Simulation summary

PtS4Sn (P3m1), +1.6% (0001) biaxial strain
functional: PBE0
calculated lowest direct bandgap: 2.806 eV

GeLaLiP2 (Pmmm)
functional: SevenNet-0 (machine-learned potential)
incompressibility: 58 GPa

ZrTa2MoSi8 (C222)
functional: WC
density of states within about 0.4 eV of the Fermi energy: 0.367 states/eV per atom

rock-salt YAs (Fm-3m), on the lattice of YP
functional: r2SCAN
density of states within about 0.2 eV of the Fermi energy: 0.089 states/eV per atom